First-principles data

- amorphous multicomponent oxide with In, Ga and Zn cations in a mole ratio of 2:1:3, Ga atom (neighbours O at 1.81, 1.86, 2.09 and 2.10 Å; nearest metal Zn at 2.92 Å; 1.85 Å from the defect) with the most spin in its sphere at an O vacancy (charge +1; the missing O was bonded to 2 In, 1 Ga and 1 Zn; nearest metals Ga at 1.8 Å, In at 2.3 Å, In at 2.4 Å, Zn at 2.5 Å and Ga at 3.2 Å): r2SCAN (remark: not checked against measurements; a learned potential made the glass; it may ionize in a larger cell; this method's Ga and In couplings were 30 to 70% too small in two measured radicals; the isotropic part lacks core polarization; this form is never the stable one in HSE06) isotropic ⁶⁹Ga hyperfine coupling 1007 MHz, principal ⁶⁹Ga hyperfine value (smallest in size) 970 MHz, principal ⁶⁹Ga hyperfine value (middle in size) 974 MHz, principal ⁶⁹Ga hyperfine value (largest in size) 1077 MHz
- IGZO (P2/m), (F_i + F_i) complex, cation-ordered structure, lowest-energy configuration for each charge state: r2SCAN (remark: not checked against measurements) relaxation volume (charge 0) 17.7 Å³, slope of the formation energy with tensile biaxial strain in the (001) plane (charge 0) -303 meV/%, slope of the formation energy with tensile strain under uniaxial stress along [100] (charge 0) -44 meV/%
- amorphous Si3N4 surface with 4.3 NH2 nm⁻² and 4.3 NH nm⁻², reaction C11H19O2* + H2 → Hthd + H* at a full inhibitor layer of 2,2,6,6-tetramethyl-3,5-heptanedione (enol) (bound by Hthd + NH2* → C11H19O2* + NH3; 1.7 per nm²), A = 1.16 nm², P = 10 Pa: transition-state theory on r2SCAN+rVV10 (remark: this method missed its lab check on layers' densities and losses; its edge-sharing tetrahedra may be unusually reactive; one patch of a glass that a learned potential made; the slab has a lower form) Arrhenius activation energy of desorption of the gaseous product (250 °C) 0.68 eV, log10 of the prefactor of desorption of the gaseous product in s⁻¹ (250 °C) 18.3, log10 of the rate constant of desorption of the gaseous product in s⁻¹ (250 °C) 11.7
- cobalt monosilicide (P2_13), free-standing (111) slab, 1.27 nm thick,, 20-atomic-layer slab, asymmetrically terminated, top ending in Co and truncated 0.71 Å above the next Si layer: RPBE on rescaled r2SCAN geometries (remark: functionals differ widely on its moments) largest atomic magnetic moment 0.56 μB, lowest atomic magnetic moment (negative if opposed to the largest) -0.11 μB, net sum of the atomic magnetic moments (per 40-atom cell) 4.63 μB
- product-side complex on the gas-phase ligand-exchange pathway from RuCl2(CO)3 + AlH3 to RuHCl(CO)3 + AlH2Cl, singlet spin state: r2SCAN-D4//ωB97X-D3(BJ) (remark: not checked against measurements) enthalpy at 298 K relative to the separated reactants -350.4 kJ/mol
- monoclinic HfO2(010) between TiN(001) electrodes with 3.7 more O per nm², N atom (bonded to 5 Ti at 2.03 to 2.22 Å; in the electrode's outer plane) in a stack: PBEsol ΔSCF on r2SCAN geometries (remark: atoms' shifts narrowly missed their lab check; one small model of the interface) core-level N 1s binding energy (from the Fermi level, calibrated to one measured line) 396.77 eV, core-level N 1s binding-energy shift (relative to the mean line inside the electrode) -0.61 eV, initial-state part of the N 1s shift (relative to the mean line inside the electrode) -0.56 eV, final-state (screening) part of the N 1s shift (relative to the mean line inside the electrode) -0.05 eV
- one H trapped in an O vacancy in amorphous In2O3, charge: +1, H–In bonds: 1.98 Å and 2.18 Å, nearest O to H: 2.75 Å: r2SCAN (remark: a learned potential made the glass; this method's wavenumbers just missed their lab check) highest harmonic wavenumber of H 1071 cm-1, Bader charge of H -0.51 e
- 4H-silicon carbide, Sn_C, polytype: 4H, site: C (hexagonal), charge: +2 e: r2SCAN (remark: rough, as its electronic state depends on the k-points) distance from Sn to Si (the nearest Si) 2.30 Å, stretching force constant between Sn and Si (the nearest Si) 17.6 eV/Å², distance from Sn to Si (the 2nd nearest Si) 2.31 Å, stretching force constant between Sn and Si (the 2nd nearest Si) 15.5 eV/Å², distance from Sn to Si (the 3rd nearest Si) 2.33 Å, stretching force constant between Sn and Si (the 3rd nearest Si) 12.9 eV/Å²
- 2H-tungsten diselenide, Rh_W: r2SCAN+rVV10 with HSE06 band edges (remark: such peaks were too low in GaN) emission peak if radiative (hole capture at charge -1) 0.70 eV
- gas-phase dissociative electron attachment e⁻ + TeHEt → TeH + C2H5⁻: PBE0-D3(BJ)//ωB97X-D3(BJ) (remark: not checked against measurements) thermochemical threshold energy at 0 K 2.49 eV
- amorphous In-Ga-Zn oxide (In:Ga:Zn = 3:1:1), O atom (neighbours Zn at 1.95 Å (which has 4 O), In at 2.04 Å (4 O), In at 2.11 Å (6 O); 3.3 Å from the defect) at an O vacancy (charge +1; the missing O was bonded to 2 In and 1 Ga; nearest metals Ga at 1.8 Å, In at 2.0 Å, In at 2.9 Å, In at 3.3 Å and Zn at 3.3 Å): LAK on r2SCAN geometries (remark: a learned potential made the glass; this form is never the stable one in HSE06) net s spin on the atom (in its PAW sphere) 0.004 electrons, net p spin on the atom (in its PAW sphere) 0.045 electrons
- gaseous Zr(OH)3, name: trihydroxozirconium: ωB97M-V without VV10//ωB97X-D3(BJ) (remark: not checked against measurements) mean static electronic polarizability 9.52 Å³
- amorphous SiO2 with 4.1 OH/nm², tricarbonyl(2,3-dimethylbutadiene)ruthenium adsorbed on a full inhibitor layer of bis(dimethylamino)dimethylsilane (bound by SiMe2(NMe2)2 + H* → SiC4H12N* + C2H7N; 2.1 per nm²), A = 1.45 nm², P = 10 Pa: transition-state theory on HSE06-D3(BJ)//r2SCAN+rVV10 (remark: not checked against measurements; one patch of a glass that a learned potential made; the slab has a lower form; with estimated vibrations) log10 of the equilibrium fractional coverage by the intact molecule, ignoring reactions (250 °C) -8.0
- 2H-aluminum nitride, C_i, M_tot = 0 μ_B at q = +2, M_tot = 1 μ_B at q = +1, metastable state at q = +2: r2SCAN (remark: one vibration describes it poorly; such values missed their lab check) Huang Rhys factor (charge +2, from the geometry of charge +1) 13, effective phonon energy (charge +2, along the +2/+1 configuration coordinate) 86 meV, Huang Rhys factor (charge +1, from the geometry of charge +2) 15, effective phonon energy (charge +1, along the +2/+1 configuration coordinate) 92 meV
- a single Al adatom on bare TiN(100): r2SCAN+rVV10 (remark: this method missed its lab check on metal adatoms; the program warned about an electronic state) adsorption energy from the free atom (negative if bound) -2.846 eV
- the gas-phase abstraction HfF4 + H → HfF3 + HF: transition-state theory with Eckart tunneling on CCSD(T)//ωB97X-D3(BJ) (remark: not checked against measurements; strong spin-orbit coupling is left out; its basis overbinds saddles with such heavy atoms, so the barrier is probably too low) log10 of the rate constant in cm³ molecule⁻¹ s⁻¹ (100 °C, high-pressure limit) -24.2, log10 of the rate constant in cm³ molecule⁻¹ s⁻¹ (200 °C, high-pressure limit) -21.2, log10 of the rate constant in cm³ molecule⁻¹ s⁻¹ (300 °C, high-pressure limit) -19.2, log10 of the rate constant in cm³ molecule⁻¹ s⁻¹ (400 °C, high-pressure limit) -17.9
- dissociative electron capture by gaseous YCl2Br to give YCl2 + Br⁻: r2SCAN-D4//ωB97X-D3(BJ) (remark: not checked against measurements) thermochemical threshold energy at 0 K 1.37 eV
- Lu-doped rocksalt Ga0.75Sc0.25N with 2.08% of the cation sites substituted, relaxed lattice parameters and positions (zero stress), one Ga35Sc12LuN48 SQS, no configurational averaging: r2SCAN+rVV10 effective coordination number of Ga 5.9, mean bond length of Ga 2.128 Å, effective coordination number of Sc 5.9, mean bond length of Sc 2.194 Å, effective coordination number of Lu 6.0, mean bond length of Lu 2.234 Å
- bare Co(0001), ordered monolayer of the thiol C8H18S (R-SH → RS* + ½ H2, R = octyl), 4.76 molecules per nm², 1 per cell: optB88-vdW on rev-vdW-DF2 geometries (remark: not checked against measurements; noisy by about 0.05 eV) work function of the uncoated surface 5.24 eV
- SiCl2CH2CHCH2(a) → SiClCH2CHCH2(a) + Cl(a) on the Si-terminated (111) face of NiSi2: RPBE//rev-vdW-DF2 activation barrier from the adsorbed reactant 0.73 eV
- 4-layer stack of H-MoTe2 in AbA BcB CaC AbA stacking, stacking written from the bottom layer up, anion sites capitalized, field D/ε0 applied normal to the layers, positive toward the top, no relaxation in the field, top vacuum referenced to bottom vacuum after subtracting the applied potential ramp: HSE06 on r2SCAN+rVV10 geometries (remark: not checked against measurements) electrostatic potential step at -2 V/nm -5159.5 mV, electrostatic potential step at 0 V/nm -157.6 mV, electrostatic potential step at 2 V/nm 4843.2 mV
- Cu (Fm-3m), free-standing 0.76 nm thick (110) film, 6 atomic layers, with 5.5 N atoms/nm² adsorbed in an ordered layer on the top face: r2SCAN (remark: the adsorbed layer is unstable against desorbing as molecules) density of states at the Fermi level (per atom of the conductor) 0.203 states/(eV atom)
- cobalt disilicide (Fm-3m), free-standing (100) slab, 0.71 nm thick,, 5 atomic planes, top and bottom surfaces terminated by silicon: PBEsol on rescaled r2SCAN geometries density of states at the Fermi level 0.462 states/(eV atom)
- amorphous HfO2 with 6.7 OH/nm², reaction O-[C3H9Si]* + MoO2Cl2 → O-MoOCl2(O[C3H9Si])* at a full inhibitor layer of (dimethylamino)trimethylsilane (bound by SiMe3(NMe2) + H* → SiC3H9* + C2H7N; 2.5 per nm²), in-plane cell area 1.19 nm²: r2SCAN+rVV10 (remark: an unconfirmed saddle; one patch of a glass that a learned potential made) reacting Si-O distance at the transition state (shorter of two) 1.82 Å, reacting Si-O distance at the transition state (longer of two) 2.05 Å, reacting Mo-O distance at the transition state 2.23 Å